Computed values

corundum (aluminium oxide), H–Hf complex (H_i–Hf_Al), M_tot = 1 μ_B at q = -1, M_tot = 0 μ_B at q = -2, metastable state at q = -1 | r²SCAN (remark: one vibration describes it poorly; such barriers missed their lab check, and real ones can be far lower) | classical electron capture barrier at charge -1 from the configuration coordinate diagram 0.11 eV | Marcus barrier height for electron trapping at the defect with charge -1 0.06 eV
wurtzite gallium(III) nitride (space group P63mc, no. 186), Fe interstitial, total spin moment of 5 μB in the +3 charge state and 4 μB in the +2 charge state | HSE06 (remark: such barriers missed their lab check, and real ones can be far lower) | classical barrier to hole trapping by the defect in charge state +2, from configuration-coordinate curves 0.06 eV | Marcus activation energy for hole capture by the defect in charge state +2 0.06 eV
C (carbon) (space group Fd-3m, no. 227), H–S complex (H_i–S_C), total spin moment of 1 μB in the 0 charge state and 0 μB in the -1 charge state | r²SCAN (remark: one charge would lose its carrier to a band; such barriers missed their lab check, and real ones can be far lower) | classical electron capture barrier at charge 0 from the configuration coordinate diagram 0.19 eV | Marcus barrier height for electron trapping at the defect with charge 0 0.19 eV
cubic gallium(III) antimonide, vacancy on the Ga sublattice, total spin moment of 1 μB in the -2 charge state and 0 μB in the -3 charge state | HSE06 (remark: from an extrapolated curve; such barriers missed their lab check, and real ones can be far lower) | classical barrier to hole trapping by the defect in charge state -3, from configuration-coordinate curves 0.87 eV
bixbyite indium sesquioxide (space group Ia-3, no. 206), Re on the In site, In site with O coordination number 6 and average bond distance 2.18 Å, supercell moment 2 μB for charge +2, 3 μB for charge +1, metastable atomic arrangement for charge +2 | r²SCAN (remark: the host also self-traps holes; from an extrapolated curve; such barriers missed their lab check, and real ones can be far lower) | classical barrier to hole trapping by the defect in charge state +1, from configuration-coordinate curves 0.08 eV | Marcus activation energy for hole capture by the defect in charge state +1 0.07 eV
C-type yttrium(III) oxide, N on the O site, total spin moment of 0 μB in the +1 charge state and 1 μB in the 0 charge state | HSE06 (remark: one charge is never the lowest (negative U); the spin is unsure; a lower electronic state was found; the carrier changes its orbital on the way; one vibration describes it poorly; from an extrapolated curve; such barriers missed their lab check, and real ones can be far lower) | classical electron capture barrier at charge +1 from the configuration coordinate diagram 0.01 eV
alpha-quartz SiO2 (space group P3221), Al on Si's site next to a vacancy of O, net spin 0 μB at charge +1 and 1 μB at charge 0, in a metastable form at charge 0 | r²SCAN (remark: one charge is never the lowest (negative U); one vibration describes it poorly; from an extrapolated curve; such barriers missed their lab check, and real ones can be far lower) | classical electron capture barrier at charge +1 from the configuration coordinate diagram 0.00 eV | Marcus barrier height for electron trapping at the defect with charge +1 0.00 eV | Marcus activation energy for hole capture by the defect in charge state 0 1.23 eV
wurtzite zinc(II) oxide (space group P63mc, no. 186), P on the O site, total spin moment of 1 μB in the +2 charge state and 0 μB in the +1 charge state | HISS (remark: one charge is never the lowest (negative U); such barriers missed their lab check, and real ones can be far lower) | classical electron capture barrier at charge +2 from the configuration coordinate diagram 0.23 eV | Marcus barrier height for electron trapping at the defect with charge +2 0.17 eV | Marcus activation energy for hole capture by the defect in charge state +1 0.12 eV
zincblende gallium(III) arsenide (space group F-43m, no. 216), Fe interstitial, M_tot = 4 μ_B at q = +2, M_tot = 3 μ_B at q = +1, metastable state at q = +2 | HSE06 (remark: such barriers missed their lab check, and real ones can be far lower) | classical barrier to hole trapping by the defect in charge state +1, from configuration-coordinate curves 0.02 eV | Marcus activation energy for hole capture by the defect in charge state +1 0.02 eV
β-gallia (space group C2/m, no. 12), vacancy–N complex (V_O–N_O), on O bonded to 4 Ga at 2.01 Å on average and O bonded to 4 Ga at 2.01 Å on average, magnetization 1 μB per cell at charge +2 and 0 μB per cell at charge +1, not the lowest-energy form at charge +2 | HSE06 (remark: the host also self-traps holes; such barriers missed their lab check, and real ones can be far lower) | classical barrier to hole trapping by the defect in charge state +1, from configuration-coordinate curves 0.02 eV | Marcus activation energy for hole capture by the defect in charge state +1 0.03 eV
4H-carborundum, F–Mg complex (F_i–Mg_Si), at the k site of Si, total magnetic moment 2 μ_B for q = +1 and 1 μ_B for q = 0 | HISS (remark: the spin is unsure; the carrier moves to other atoms on the way, and a lower barrier may exist; such barriers missed their lab check, and real ones can be far lower) | classical barrier to hole trapping by the defect in charge state 0, from configuration-coordinate curves 0.10 eV | Marcus activation energy for hole capture by the defect in charge state 0 0.01 eV
HfZrO4 (space group Pc), C on O's site, on the O site with 2 Hf + 2 Zr neighbours at a mean 2.19 Å, net spin 0 μB at charge +2 and 1 μB at charge +1, in a metastable form at charge +2 | DD-r2SCAN (remark: one charge is never the lowest (negative U); such barriers missed their lab check, and real ones can be far lower) | classical electron capture barrier at charge +2 from the configuration coordinate diagram 0.76 eV | Marcus barrier height for electron trapping at the defect with charge +2 0.64 eV
anatase titania (space group I41/amd, no. 141), Fe on the Ti site, total spin moment of 3 μB in the +1 charge state and 4 μB in the 0 charge state | DD-r2SCAN (remark: the same atoms are lower as another defect; from an extrapolated curve; such barriers missed their lab check, and real ones can be far lower) | classical electron capture barrier at charge +1 from the configuration coordinate diagram 0.63 eV
hexagonal lanthanum(III) oxide (space group P-3m1, no. 164), Fe on the La site, total spin moment of 5 μB in the 0 charge state and 4 μB in the -1 charge state | HISS (remark: the carrier changes its orbital on the way; one vibration describes it poorly; the host also self-traps holes; such barriers missed their lab check, and real ones can be far lower) | classical barrier to hole trapping by the defect in charge state -1, from configuration-coordinate curves 0.91 eV | Marcus activation energy for hole capture by the defect in charge state -1 0.45 eV
wurtzite aluminium nitride (space group P63mc, no. 186), vacancy–Si complex (V_N–Si_Al), total spin moment of 1 μB in the +1 charge state and 0 μB in the 0 charge state | HSE06 (remark: such barriers missed their lab check, and real ones can be far lower) | classical electron capture barrier at charge +1 from the configuration coordinate diagram 0.54 eV | Marcus barrier height for electron trapping at the defect with charge +1 0.40 eV
β-trisilicon tetranitride, C on the Si site, total spin moment of 0 μB in the 0 charge state and 1 μB in the -1 charge state | HSE06 (remark: one charge is never the lowest (negative U); the carrier changes its orbital on the way; from an extrapolated curve; such barriers missed their lab check, and real ones can be far lower) | classical electron capture barrier at charge 0 from the configuration coordinate diagram 0.12 eV | Marcus barrier height for electron trapping at the defect with charge 0 0.03 eV | Marcus activation energy for hole capture by the defect in charge state -1 0.71 eV
ZnTe (space group F-43m), Ge on Zn's site, net spin 1 μB at charge +1 and 0 μB at charge 0 | DD-r2SCAN (remark: such barriers missed their lab check, and real ones can be far lower) | classical electron capture barrier at charge +1 from the configuration coordinate diagram 1.50 eV | Marcus barrier height for electron trapping at the defect with charge +1 1.63 eV | classical barrier to hole trapping by the defect in charge state 0, from configuration-coordinate curves 0.67 eV | Marcus activation energy for hole capture by the defect in charge state 0 0.44 eV
monoclinic zirconium oxide (space group P21/c, no. 14), Pt on the Zr site, total spin moment of 0 μB in the -2 charge state and 1 μB in the -3 charge state | r²SCAN (remark: one charge is never the lowest (negative U); one charge would lose its carrier to a band; the host also self-traps holes; such barriers missed their lab check, and real ones can be far lower) | classical barrier to hole trapping by the defect in charge state -3, from configuration-coordinate curves 1.67 eV
ZB indium(III) phosphide, In on the P site, total spin moment of 0 μB in the +4 charge state and 1 μB in the +3 charge state | HSE06 (remark: one charge is never the lowest (negative U); the carrier changes its orbital on the way; from an extrapolated curve; such barriers missed their lab check, and real ones can be far lower) | classical electron capture barrier at charge +4 from the configuration coordinate diagram 0.12 eV
monoclinic hafnium dioxide (space group P21/c, no. 14), vacancy–C complex (V_O–C_O), O sites with 4 Hf ligands, mean bond length 2.20 Å, and 3 Hf ligands, mean bond length 2.08 Å, net spin moment 1 μB when the charge is +1 and 0 μB when it is 0 | HSE06 (remark: one charge is never the lowest (negative U); the host also self-traps holes; from an extrapolated curve; such barriers missed their lab check, and real ones can be far lower) | classical barrier to hole trapping by the defect in charge state 0, from configuration-coordinate curves 0.52 eV
zincblende SiGe, vacancy–B complex (V_Si–B_Si), ordered alloy, total magnetic moment 1 μB for q = 0 and 2 μB for q = -1 | DD-r2SCAN (remark: the spin is unsure; from an extrapolated curve; such barriers missed their lab check, and real ones can be far lower) | classical electron capture barrier at charge 0 from the configuration coordinate diagram 0.81 eV
zinc-blende ZnSe (space group F-43m), Cu on Zn's site, net spin 1 μB at charge 0 and 0 μB at charge -1 | HISS (remark: from an extrapolated curve; such barriers missed their lab check, and real ones can be far lower) | classical barrier to hole trapping by the defect in charge state -1, from configuration-coordinate curves 0.34 eV
rhombohedral perovskite lanthanum aluminum oxide, Ca on the La site, total spin moment of 1 μB in the 0 charge state and 0 μB in the -1 charge state | HISS (remark: from an extrapolated curve; such barriers missed their lab check, and real ones can be far lower) | classical barrier to hole trapping by the defect in charge state -1, from configuration-coordinate curves 0.05 eV | Marcus activation energy for hole capture by the defect in charge state -1 0.07 eV
zincblende zinc(II) sulfide (space group F-43m, no. 216), Au on the Zn site, total spin moment of 1 μB in the 0 charge state and 0 μB in the -1 charge state | DD-r2SCAN (remark: from an extrapolated curve; such barriers missed their lab check, and real ones can be far lower) | classical barrier to hole trapping by the defect in charge state -1, from configuration-coordinate curves 1.03 eV
zircon-type hafnium orthosilicate, Bi on the Hf site, total spin moment of 1 μB in the 0 charge state and 0 μB in the -1 charge state | HISS (remark: such barriers missed their lab check, and real ones can be far lower) | classical barrier to hole trapping by the defect in charge state -1, from configuration-coordinate curves 0.73 eV | Marcus activation energy for hole capture by the defect in charge state -1 0.52 eV
diamond cubic Si (space group Fd-3m), C on Si's site next to interstitial F, net spin 1 μB at charge 0 and 0 μB at charge -1, in a metastable form at charge -1 | r²SCAN (remark: one charge is never the lowest (negative U); one charge would lose its carrier to a band; such barriers missed their lab check, and real ones can be far lower) | classical electron capture barrier at charge 0 from the configuration coordinate diagram 0.17 eV